Calculated properties

| compound | space group | case | theory | remark | result |
|---|---|---|---|---|---|
| cubic ruthenium monosilicide | Pm-3m, #221 | copper diffusion via vacancies, on Ru's site, paired with a vacancy of Ru | optB86b-vdW on r2SCAN geometries | the same calculation in r2SCAN missed its lab check; an upper bound | Q at fixed vacancy concentration 3.30 eV |
| aqueous Si-O bond cleavage of Si(OH)2F-OH by HF plus HCl | - | 3 further explicit waters, etchant at 1 mol/L, its parts already together, associative path | LC-ωPBE-D3(BJ)/SMD//B3LYP-D4 | this method missed its lab check | free energy of activation ΔG_act (25 °C, max. rise from reactants or any prior minimum) 48.9 kJ mol⁻¹; log₁₀(k_TST/s⁻¹) per bond (25 °C, [preassociated etchant] = 1 M) 4.2 |
| amorphous Ga-Zn-O with Ga:Zn = 1:1 | - | O atom (neighbours Ga at 1.82 Å (which has 4 O), Ga at 1.83 Å (4 O), Zn at 1.93 Å (4 O)), defect-free, quenched sample 5, 1 eV broadening, energy scale calibrated to ZnO's measured peak | r2SCAN with half a core hole | such values missed their lab check; a learned potential made the glass | E_onset (O K-edge, σ = 0.25 Mb) 533.05 eV; centroid energy of the O K-edge absorption spectrum between 528 and 548 eV 539.23 eV; oxygen K-edge absorption peak energy (1st of 2 peaks) 536.5 eV; E_peak (O K-edge XAS, 2nd of 2 peaks) 538.4 eV |
| hexagonal hafnium diboride | P6/mmm, #191 | Ag impurity, rich limits set by the pure elements or spontaneous vacancies, ignoring other compounds | PBEsol on r2SCAN geometries | the same calculation in r2SCAN missed its lab check; may not be converged with the cell's size; this route is in doubt | equilibrium activation energy Q for diffusion via Hf vacancies in the Hf-rich limit, measured from its lowest-energy site 12.10 eV; equilibrium Ea for Hf-vacancy-assisted diffusion from the ground-state site, B-rich 7.09 eV |
| bare (0001) face of beta-Si3N4 | - | C atom (bonded to 3 H and C; 2.3 Å above the adsorbate-free surface's top heavy atom) of intact adsorbed SiH2(NHtBu)2, coverage 0.67 per nm² | r2SCAN ΔSCF on r2SCAN+rVV10 geometries | its lab check passed, but had no case like this; the surface is metastable, as it has a lower form; partly dissociated, with a bond stretched by over 18%; at best metastable, as a reacted form is lower | C 1s core ionization energy (relative to the vacuum level of the surface with no adsorbate, calibrated using one experimental peak) 289.65 eV |
| cubic carbon | Fd-3m, #227 | point defect Se(C), charge +1, spin 1/2, about Cs symmetry, nucleus: C with 4 C at 1.54 to 1.57 Å, 2.95 Å from the atom with the most spin, mean of 2 alike | DD-PBE0 on HSE06 geometries | - | ¹³C isotropic hyperfine parameter a_iso 38.8 MHz; ¹³C anisotropic hyperfine parameter b (A∥ = a + 2b) 0.95 MHz; spin density integrated over the atom's Voronoi cell 0.012 electrons |
| bare RuAl(110) | - | F atom (in C4F3; bonded to C; F-C 1.34 Å) of reacted hexafluorobutadiene (split into 3 × F (on Al and Ru) and C4F3 (on Al and Ru)), coverage 1.00 per nm² | PBEsol ΔSCF on r2SCAN+rVV10 geometries | not checked against measurements; other products may be lower | ΔEB(F 1s) + Φ(adsorbate-free surface), relative to gaseous C4F6 F bonded to C at 1.35 Å -2.64 eV |
| am-HfO2 with a surface OH concentration of 6.7 per nm² | - | surface Hf atom (bonded to 6 O, and to Cl of the adsorbate; 3.1 Å below the adsorbate-free surface's top heavy atom) beside the adsorbed product of the step O-H* + ZrCl4 → O-ZrCl3* + HCl, coverage 0.84 per nm² | PBEsol ΔSCF on r2SCAN+rVV10 geometries | its lab check passed, but had no case like this; one small patch, and a learned potential made the glass; its calibration, in a metal, may not carry over; the product may have lower forms; less sure for a transition metal in a compound | Hf 4f7/2 core ionization energy (relative to the vacuum level of the surface with no adsorbate, calibrated using one experimental peak) 20.66 eV |
| non-crystalline SiO2 bearing 4.1 fluorine atoms per nm² | - | etch step (*O)2SiF2 + ClF3(g) → (*O)SiF3 + *OClF2 (ClF3 breaking the Si-O back bond; once the site has reacted with 1 HF), at the Si that starts bonded to F at 1.56, F at 1.57, O at 1.60 and O at 1.60 Å, whose 1.60 Å bond breaks, 1.45 nm² cell | HSE06-D3(BJ)//r2SCAN+rVV10 with a ωB97M-V cluster correction | r2SCAN+rVV10 missed its lab check on barriers; a lower path may exist; one patch of a glass that a learned potential made; one site of one small amorphous model; the surface is metastable, as it has a lower form | ΔE‡ relative to the adsorbed reactants 0.81 eV; E(TS) − E(separated reactants) 0.51 eV; backward activation energy Ea,b 0.78 eV; overall energy barrier (largest rise from any state to a later one) 0.81 eV |
| interstitial zinc near the interface between amorphous Al2O3 and the underlying amorphous InGaZn4O7 | - | 4.0 Å into the amorphous Al2O3 from interface 1, bonded to 5 O at charge +2, Fermi level at the VBM of amorphous InGaZn4O7, against hcp Zn | HISS | one site in one model; not converged with the cell's size; a hybrid's energy for a metal is a doubtful reference; not checked against measurements | defect formation energy in charge state +2 -6.34 eV |
| amorphous In-Ga-O with In:Ga = 1:2 | - | O atom (bonded to 1 In and 3 Ga; 3.22 Å from the defect) at interstitial H (charge -1; as H on metal; nearest metals Ga at 1.6 Å, Ga at 2.0 Å, Ga at 2.9 Å, Ga at 3.0 Å and In at 3.1 Å) | r2SCAN | such values missed their lab check; a learned potential made the glass; usually not the lowest form at this charge; the sign means little, as η is near 1 | ¹⁷O quadrupolar coupling constant C_Q 3.22 MHz; asymmetry ηQ of the quadrupole coupling tensor 0.94 |
| reactant complex of the gas-phase ligand exchange TaH3Cp2 + AlH3 → TaH4Cp + AlH2Cp | - | singlet | ωB97X-D3(BJ) | - | ΔS(298 K, 1 bar) relative to separated reactants -149.6 J/(mol K); Ta···Al separation in the additional bonding contact between the reactants 3.26 angstrom; Ta-Al Mayer bond order (extra bond between the reactants) 0.26; H···Al separation in the additional bonding contact between the reactants 1.76 angstrom; H-Al Mayer bond order (extra bond between the reactants) 0.32; net charge of the first reactant fragment from Hirshfeld population analysis 0.33 e |
| gaseous AlOI | - | name: iodooxoaluminium | binary-encounter-Bethe (BEB) theory on G0W0 levels//ωB97X-D3(BJ) | not checked against measurements | Maxwellian electron-impact ionization rate coefficient at Te = 2 eV 3.4e-16 m³/s; Maxwellian electron-impact ionization rate coefficient at Te = 3 eV 2.8e-15 m³/s; Maxwellian electron-impact ionization rate coefficient at Te = 5 eV 1.7e-14 m³/s; Maxwellian electron-impact ionization rate coefficient at Te = 10 eV 8e-14 m³/s |
| amorphous In-Ga-Zn-O (In:Ga:Zn = 1:4:1) | - | O atom (of a hydroxyl; neighbours Ga at 2.08 Å (which has 5 O), In at 2.18 Å (5 O), In at 2.38 Å (6 O); H at 0.989 Å; 0.99 Å from the defect) at interstitial H (charge +1; as a hydroxyl; nearest metals Ga at 2.4 Å, Zn at 2.5 Å, In at 2.6 Å, In at 2.8 Å and Zn at 3.4 Å), 1 eV broadening, energy scale calibrated to ZnO's measured peak | LAK with a full core hole on r2SCAN geometries | not checked against measurements; a learned potential made the glass | O K-edge σ_abs at peak 1 of 2 1.36 Mb; cross section at the 2nd of 2 maxima in the O K-edge NEXAFS 0.99 Mb |
| AlFI2 on the Al-terminated (10-11) surface of Ni2Al3 | - | - | r2SCAN+rVV10//rev-vdW-DF2 | the same calculation in rev-vdW-DF2 missed its lab check | ΔE_ads (negative for stable adsorption) -2.89 eV; formation energy relative to Al(s), HF(g), HI(g) and H2(g) -6.04 eV |
| alpha-alumina | - | (C(Al)–Ga(Al)) defect complex, charge +2, spin 1/2, about C1 symmetry, nucleus: C with 3 O at 1.28 to 1.30 Å, part of the defect, 2.87 Å from the atom with the most spin | HSE06 | - | smallest-magnitude principal component of the carbon-13 HFC tensor -0.84 MHz; A(¹³C) principal value (second largest in magnitude) -0.89 MHz; largest-magnitude principal value of the ¹³C hyperfine tensor 1.49 MHz; core spin-polarisation contribution to the ¹³C Fermi contact term -0.08 MHz |
| orthorhombic (Pca2_1) Hf0.5Zr0.5O2(001) ferroelectric capacitor with Mo(110) electrodes at zero bias | - | 8 cation planes thick, ordered alloy, bcc Mo strained to fit the film, abrupt single-domain model, polarization counted from cubic fluorite, with Mo in place of all the outermost cations and 1 O added for each outermost cation at its top interface, polarized toward the top interface | PBEsol on r2SCAN+rVV10 geometries | not checked against measurements | n-type Schottky barrier shift at the top interface with respect to the stoichiometric case 0.74 eV |
| hexagonal lanthanum oxide | P-3m1, #164 | (Al(La)–N(O)) defect complex, charge +2, at a 4-fold site of O, C1 symmetry, atom: the defect's N, with 1 O, 1 Al and 2 La as neighbours | r2SCAN | - | highest local vibrational mode (LVM) frequency with only this atom allowed to move 779 1/cm; Einstein wavenumber along the intermediate principal axis (all other atoms fixed) 516 1/cm; ν̃_E (softest axis, all other atoms fixed) 251 1/cm |
| electron-impact dissociative attachment of WHCl5 gas forming WHCl4 and Cl⁻ | - | - | CCSD(T)//ωB97X-D3(BJ) | not checked against measurements | thermochemical threshold Eth(0 K) -1.35 eV |
| 4H-silicon carbide | P63mc, #186 | (B(C)–Mg(Si)) defect complex, on the quasi-cubic site of C and the quasi-cubic site of Si, net spin 2 μB at charge +1 and 1 μB at charge 0, in a metastable form at charge 0 | HISS | one charge is never the lowest (negative U); this method missed its lab check | (+/0) CTL above the VBM 2.72 eV; donor ionization energy (+/0) 0.96 eV |
| cubic hafnium carbide | Fm-3m, #225 | point defect F(i), most stable site, F takes a site of C and pushes that atom out, F next to 6 Hf and 1 C, host C displaced off the lattice sites, F taken from HF with release of H2 | r2SCAN+rVV10 on rescaled r2SCAN geometries | not checked against measurements | energy of solution ΔE_sol (ZPE not included) 2.94 eV; ΔE_sol (with r2SCAN ZPE correction) 2.88 eV |
| amorphous In-Ga-Zn-O (In:Ga:Zn = 1:2:1) | - | O atom (bonded to 3 In and 1 Zn; 3.31 Å from the defect) at an O vacancy holding one H (charge +1; as H on metal; the missing O was bonded to 1 In and 2 Zn; nearest metals Zn at 1.9 Å, In at 1.9 Å, Zn at 1.9 Å, Ga at 3.5 Å and Ga at 3.7 Å) | r2SCAN | such values missed their lab check; a learned potential made the glass; includes a lasting rearrangement of the glass | ¹⁷O quadrupolar coupling constant C_Q 2.05 MHz; asymmetry ηQ of the quadrupole coupling tensor 0.72 |
| bare Mo(110) | - | one impact of a neutral 25 eV He atom, incident along the normal, aimed at a point 0.1 Å from the highest Mo atom, on a line that passes 0.10 Å from Mo at the top and 1.47 Å from Mo 2.1 Å below the top, slab at 0 K, depths below the host's highest atom, negative above it | r2SCAN molecular dynamics | one trajectory, not a mean | distance from the projectile to the nearest atom at 0.4 fs 3.42 angstrom; distance from the projectile to the nearest atom at 2.2 fs 2.77 angstrom; distance from the projectile to the nearest atom at 4.1 fs 2.12 angstrom; distance from the projectile to the nearest atom at 6 fs 1.48 angstrom; distance from the projectile to the nearest atom at 8.5 fs 0.96 angstrom; distance from the projectile to the nearest atom at 9.6 fs 1.15 angstrom |
| clean c-TaN(100) with a distorted structure | - | surface Ta atom (bonded to 5 N, and to N of the adsorbate; 0.3 Å below the adsorbate-free surface's top heavy atom) beside intact adsorbed NO, coverage 0.65 per nm² | r2SCAN on r2SCAN+rVV10 geometries | the thin slab distorts; the surface is metastable, as it has a lower form; a bond of the surface opens | Bader charge on Ta in the ground state 2.24 e; Bader charge on core-ionised Ta, counting the hole's positive charge 1.83 e |